First-principles data

According to HSE06, a (010)-oriented surface of ZnSnO₂ in Pm (8.5 Å film) has a computed E_gap of 1.98 eV.
At the HSE06 level, cesium dibromoiodate(I) in R3̄m shows a computed E_gap of 3.02 eV.
At the HSE06 level, a (112̄0)-oriented surface of BiAuPd₄Mg₂ in R3̄m (4.5 Å film) shows a computed E_gap of 0.00 eV.
According to HISS+SOC, NbAgRb₂S₄ in Fddd has a computed E_gap of 3.55 eV.